We ran vdW-DF3-opt2 on Ni_{Pt} in RuPt [P4/nmm] (substituted fraction x = 1/16) and found that its density of states within about 0.4 eV of the Fermi level is 0.959 states/eV per atom.
When Pb_{Ti} in Ti2AlN [P63/mmc] (substituted fraction x = 1/16) is calculated with r²SCAN+SOC (remark: doubtful: it includes the strain energy of another functional's geometry), the substitution energy is 5.16 eV.
When Zn substituting for Fe in CaIrFeGe2 [I-4m2] (1 in 5) is calculated with DFT-HSE06, the density of states within about 0.4 eV of the Fermi level is 0.321 states/eV per atom, the spin polarisation near the Fermi level is 15.78 %, the net spin moment of the cell is 12.27 μB and the largest spin moment on one atom is 3.184 μB.
When the (110) surface of Ta4WMn5 [P4/mmm] (8.5-Å-thick slab) is calculated with PET-OMat-S (machine-learned potential), the surface energy is 2.67 J/m2.
When the (100) surface of Hf2ZnSi [P21/m] (9.9-Å-thick slab) is calculated with DFT-PBEsol, the work function is 4.43 eV.
When Ag4Hg2Ge2Te3SSe4 [P1] is calculated with DFT-r2SCAN (remark: doubtful: it includes the strain energy of another functional's geometry), the energy of mixing from Ag2HgGeS2Se2 and Ag2HgGeTe2Se2 in the C2 structure is 10.05 meV/atom.
When YbCu2Si2 [I4/mmm] is calculated with DFT-r2SCAN (remark: doubtful), the density of states within about 0.2 eV of the Fermi level is 1.114 states/eV per atom.
When alpha-titanium [P63/mmc] is calculated with DFT-r2SCAN, the lattice constant a is 2.936 Å, the lattice constant c is 4.637 Å, the density is 4.593 g/cm³, the mean distance to the nearest neighbour is 2.872 Å and the shortest distance between two atoms is 2.872 Å. Experimentally, it has a = 2.95, c = 4.67 Å (hcp) and a density of 4.55 g/cm³ (293 K).
We ran r²SCAN+D3(BJ) on neutral V_{O} in KRuTeO6 [P312] (supercell of 27 atoms) (remark: not the ground state) and found that its calculated widest gap near the Fermi level is 0.786 eV and its calculated gap between filled and empty levels is 0.786 eV.
We ran rSCAN on a neutral Si vacancy (site 1 of 3) in Ge3Si3C2 [Pmm2] (32-atom cell, from the pure elements) (remark: doubtful: it includes the strain energy of another functional's geometry) and found that its formation energy is 0.49 eV.
When Sn_{Mg} in Mg2Sc2Ir4B [I4/mmm] (substituted fraction x = 1/8) is calculated with DFT-r2SCAN, the density of states within about 0.4 eV of the Fermi level is 0.273 states/eV per atom.
When Hg_{Ga} (next to 2 Al and 3 Ga) in LaGa6Al [P4/mmm] (substituted fraction x = 1/24) is calculated with SOGGA (remark: doubtful: it includes the strain energy of another functional's geometry), the substitution energy is 0.16 eV.
When Sb_{Te} (4-fold site) in Cr4VTe8 [P-3m1] (substituted fraction x = 1/16) is calculated with SevenNet-l3i5 (machine-learned potential), the substitution energy is 0.39 eV.
We ran r²SCAN+rVV10 on GeAs2Te4 [R-3m] and found that its lattice constant a is 4.087 Å and its lattice constant c is 40.43 Å. Measurements on it find a = 4.083, c = 40.38 Å (trigonal).
When neutral V_{Te} in NpSbTe [P4/nmm] (supercell of 24 atoms) is calculated with DFT-r2SCAN (remark: doubtful: the run may have ended in a false, metastable or unconverged electronic or spin state), the density of states within about 0.4 eV of the Fermi level is 0.479 states/eV per atom, the spin polarisation near the Fermi level is 56.70 %, the net spin moment of the cell is 31.62 μB and the largest spin moment on one atom is 3.915 μB.
When the (010) surface of Cd5S2SeTe2 [Cm] (6.5-Å-thick slab) is calculated with DFT-HSE06, the mean distance to the nearest neighbour is 2.569 Å, the distance between the film's outermost nuclei is 5.037 Å and the shortest distance between two atoms is 2.469 Å.
We ran sX-LDA on Mo substituting for Ge in half-Heusler TiPtGe [F-43m] (25% Mo) (remark: doubtful: the moment doesn't fit the electron count, so bands are partly filled on this k-mesh) and found that its calculated gap between filled and empty levels is 0.000 eV, its net spin moment of the cell is 2.25 μB and its largest spin moment on one atom is 2.735 μB.
We ran r²SCAN+SOC on neutral V_{C} (next to 6 Hf) in Hf2Zr2C3O [R-3m] (supercell of 32 atoms) and found that its density of states within about 0.4 eV of the Fermi level is 0.261 states/eV per atom.
When Ba3Mg2In7 [R-3m] is calculated with DFT-PBEsol, the bulk modulus is 39 GPa.
We ran DFT-r2SCAN on neutral V_{Se} in a sheet of ZrTiSe2Te2 (supercell of 36 atoms) and found that its work function is 4.93 eV.
We ran DFT-HSE06 on the (11-20) surface of LaFeO3 (lanthanum iron oxide) [R-3c] (5.4-Å-thick slab) (remark: doubtful) and found that its electron affinity is 3.39 eV.
When Zr_{Y} in KYSiS4 [P21] (substituted fraction x = 1/4) is calculated with DFT-HSE06, the substitution energy is 2.22 eV.
When ordered MgTe0.75S0.25 [Amm2] is calculated with DFT-PBEsol, the volume is 31.5 Å³/atom.
When Nb2WCu2Al4 [Cm] is calculated with SG4, the volume is 14.8 Å³/atom.